With GGA-PBEsol, we obtain for Pb2ZrTiO6 (No. 38) (uniaxially strained by +2% along [100], zero transverse strain) a directionally averaged hole effective mass (harmonic mean) of 0.558 m_e, an energy difference ΔE with respect to the unstrained lattice of 3.594 meV/atom and an axial stress under uniaxial loading (tensile positive) of 4.345 GPa.

With WC, we obtain for K2TaNbO6 (Pmm2) (remark: doubtful) a directionally averaged hole effective mass (harmonic mean) of 1.465 m_e.

Calculations on Mg6ZnO7 (R-3m) (-2.25% biaxial strain in the (10-10) plane) with GGA-PBEsol yield a directionally averaged hole effective mass (harmonic mean) of 1.671 m_e, an energy difference ΔE with respect to the unstrained lattice of 11.99 meV/atom and a mean in-plane stress (negative in compression) of -9.184 GPa.

Calculations on Sc6GaAlN8 (No. 156) with GGA-PBEsol yield a directionally averaged hole effective mass (harmonic mean) of 0.359 m_e.

Calculations on Ag3CuI4 (No. 215) ((110) biaxial strain, ε = +1.6%) with GGA-PBE yield a directionally averaged hole effective mass (harmonic mean) of 0.554 m_e, an energy difference ΔE with respect to the unstrained lattice of 2.138 meV/atom and a mean in-plane stress (negative in compression) of 0.641 GPa.

Calculations on GaAlO3 (No. 8) (+1% (001) biaxial strain, out-of-plane dimension fixed) with PBE+D3(BJ) yield a directionally averaged hole effective mass (harmonic mean) of 4.368 m_e.

Calculations on a sheet of GeBi2Te4 (+2% uniaxial strain along a shortest lattice vector, other dimensions held) with r²SCAN yield a directionally averaged hole effective mass (harmonic mean) of 0.542 m_e, an energy difference ΔE with respect to the unstrained lattice of 2.211 meV/atom and a uniaxial stress (tension positive) of 1.635 N/m.

With GGA-PBEsol, we obtain for α-cristobalite-like CO2 (-3.6% (001) biaxial strain, out-of-plane dimension fixed) a directionally averaged hole effective mass (harmonic mean) of 1.359 m_e, an energy difference ΔE with respect to the unstrained lattice of 26.27 meV/atom and a mean in-plane stress (negative in compression) of -15.74 GPa.

With AM05, we obtain for Ga4AlP2As3 (No. 119) a directionally averaged hole effective mass (harmonic mean) of 0.167 m_e.

With r²SCAN, we obtain for LiScBi2O7 (No. 5) (remark: doubtful) a directionally averaged hole effective mass (harmonic mean) of 2.395 m_e.

With vdW-DF-C09, we obtain for CsKTeCl6 (No. 216) (+4.5% (111) biaxial strain, out-of-plane dimension fixed) a directionally averaged hole effective mass (harmonic mean) of 1.893 m_e, an energy difference ΔE with respect to the unstrained lattice of 16.17 meV/atom and a mean in-plane stress (negative in compression) of 1.782 GPa.

With GGA-PBE, we obtain for InScO3 (No. 155) (at the lattice parameters of InGaO3) a directionally averaged hole effective mass (harmonic mean) of 1.371 m_e.

With vdW-DF-cx, we obtain for ordered Sc0.5In0.5N (No. 166) (remark: doubtful) a directionally averaged hole effective mass (harmonic mean) of 0.418 m_e.

With r²SCAN, we obtain for YGaN2 (No. 166) a directionally averaged hole effective mass (harmonic mean) of 0.729 m_e.

With PBEsol+D3, we obtain for Mg2Ge2N3Cl3 (No. 146) (remark: doubtful) a directionally averaged hole effective mass (harmonic mean) of 0.853 m_e.

Calculations on ordered Ge0.5Sn2.5N4 (No. 216) (uniaxially strained by +3% along [001]) with LDA (remark: doubtful) yield a directionally averaged hole effective mass (harmonic mean) of 0.763 m_e.